DFT results

When gaseous Al(CH3CH(CH2)CH3)I2 (partial pressure 10 Pa in 100 Pa of N2) is calculated with unimolecular rate theory on PBE0-D3(BJ) (remark: the same calculation in ωB97M-V missed its lab check on main-group rates), the common logarithm of the total one-step unimolecular decomposition rate constant, in s⁻¹, at 100 °C is -2.6, the common logarithm of the total one-step unimolecular decomposition rate constant, in s⁻¹, at 200 °C is 0.6, the common logarithm of the total one-step unimolecular decomposition rate constant, in s⁻¹, at 300 °C is 2.7, the common logarithm of the total one-step unimolecular decomposition rate constant, in s⁻¹, at 400 °C is 4.2 and the T at which k_uni,tot = 0.01 s⁻¹ (one-step decomposition) is 115 °C.
We ran HSE06 on r2SCAN+rVV10 geometries on Sr-doped rocksalt Zn0.67Mg0.33O with 8.33% of the cation sites substituted (zero pressure, one Zn28Mg16Sr4O48 SQS) (remark: the same calculation in r2SCAN+rVV10 missed its lab check) and found that its energy difference from the wurtzite phase, E − E_wurtzite is 129.8 meV per formula unit.
We ran r2SCAN+rVV10//rev-vdW-DF2 on the reaction NiCp(NO)* → Ni(NO)* + (Cp)* on Ni/Si-terminated NiSi(111) (remark: this method puts whole depositions too far uphill) and found that its reaction energy with each species adsorbed separately is -0.52 eV.
When the reaction O-H* + SnCl4 → O-SnCl3* + HCl on a-SiO2 in the dried state (surface concentration of free OH: 1.4/nm²) with Si sites that are strained and exposed (cell footprint 1.45 nm²) is calculated with HSE06-D3(BJ)//r2SCAN+rVV10 (remark: r2SCAN+rVV10 missed its lab check on barriers; one patch of a glass that a learned potential made; the slab has a lower form), the reaction barrier from the adsorbed state is 1.07 eV and the ETS − E(separated reactants) is 0.10 eV.
We ran r2SCAN on an In atom (neighbours O at 2.09, 2.13, 2.15, 2.24, 2.26 and 2.31 Å; nearest metal In at 3.25 Å; 3.88 Å from the defect) at an O vacancy (charge +1; the missing O was bonded to 1 In, 1 Ga and 1 Zn; nearest metals Ga at 1.7 Å, Zn at 2.0 Å, In at 2.1 Å, In at 3.2 Å and Zn at 3.5 Å) in amorphous oxide with a metal composition of In:Ga:Zn = 2:3:1 (remark: a learned potential made the glass; this form is never the stable one in HSE06) and found that its spin-up minus spin-down s-electron count in the atomic PAW sphere is 0.002 electrons, its p component of the local spin magnetization in the PAW sphere is 0.002 electrons and its local d spin magnetization in the PAW sphere is 0.001 electrons.
When heavily doped SiGe (F-43m) with 0.926% substitution of Ge by Sb ([Sb] = 2.2×10²⁰ cm⁻³) (ordered alloy, periodically repeated neutral dopants, lattice constants fixed at the undoped r2SCAN values, no SOC) is calculated with r2SCAN (remark: the same calculation in HSE06 missed its lab check), the calculated change in Eg on adding as many electrons to the undoped host in jellium is -0.002 eV, the electron optical mass in the jellium-doped pure host at equal carrier density is 0.315 m_e and the bare plasma frequency ωp of the dopant-free host with equally many electrons in jellium is 0.974 eV.
When GaCl3 on unpassivated amorphous InGaZnO4 (molecular adsorption, coverage 0.86 nm⁻²) is calculated with r2SCAN+rVV10 (remark: partly dissociated, with a bond stretched by over 18%; one small patch, and a learned potential made the glass), the shortest adsorbate–surface Cl–In distance is 2.61 angstrom, the shortest adsorbate–surface Cl–Zn distance is 2.23 angstrom, the shortest adsorbate–surface Ga–O distance is 1.91 angstrom and the largest change in Ga–Cl bond distance upon adsorption is 0.422 angstrom.
When MeOH adsorbed on fluorinated α-Al2O3(0001), with 15.3 bridging F per nm² (molecular adsorption, coverage 0.73 nm⁻²) is calculated with RPA@PBEsol//r2SCAN+rVV10 (remark: not checked against measurements), the energy of adsorption, negative when adsorption is favorable is -0.16 eV.
We ran r2SCAN-D4//ωB97X-D3(BJ) on the CrOF2 + F channel of gas-phase CrOF3 dissociation (remark: not checked against measurements) and found that its ΔE_diss(0 K) is 4.10 eV.
When the asymmetric 33.6° grain boundary (-2 -13 5)/(-3 -3 2) (Σ33) in bcc W is calculated with PBEsol + Landauer transport (remark: the same calculation in r2SCAN missed its lab check), the area-normalized resistance is 1.25 fΩ m², the electron reflection coefficient R (mean), (-2 -13 5) side incidence is 54.6 %, the electron reflection coefficient R (mean), (-3 -3 2) side incidence is 53.3 % and the area-normalized Landauer conductance is 0.4308 ×10¹⁵ S/m².
When vacancy-mediated C diffusion on the O sublattice in monoclinic gallia (path: the lowest for long-range travel along one line, charge 0) is calculated with r2SCAN (remark: a rival form or path lies close; not checked against measurements), the volume of migration, defined as +∂Em/∂p is -9.2 Å^3, the ∂Em/∂ε_biax in the (001) plane, tensile strain positive is 358 meV/% and the change in migration barrier per unit tensile strain, uniaxial stress along [100] is 293 meV/%.
When the dissociation of adsorbed CH3CH(CH3)OH into adsorbed CH3CH(CH2)OH and H on CO-precovered Rh(111) (9.9 CO per nm²) (1.01 nm² of surface per periodic cell) is calculated with rev-vdW-DF2 (remark: this method missed its lab check on clean surfaces' barriers; any barrier to entering the layer is left out), the apparent activation energy relative to the gas-phase reactant is 0.05 eV.